Calculated properties

| formula | case | functional | remark | segregation energy at the most stable site, relative to a substitutional site in bulk NiAl (negative = favorable segregation) [eV] |
|---|---|---|---|---|
| Al-substituting Cu at the [001] symmetric tilt Σ5 (310) grain boundary in CsCl-type NiAl | 1 solute atom per 0.78 nm² | DFT-PBEsol | not checked against measurements | -0.51 |